Calculations on BWO (Bi2WO6) [C2/m] with r²SCAN+rVV10 yield a volumetric mass density of 9.42 g/cc, an energy above the convex hull of competing phases of 21 meV per atom and an atomization energy per atom of 5.25 eV per atom. Experiment gives Bi2WO6 (Pca21) a density of 9.5 g/cm³.
With r2SCAN, we obtain for La16ZnSi11 [P-4] (no spin) a formation energy of -0.70 eV per atom.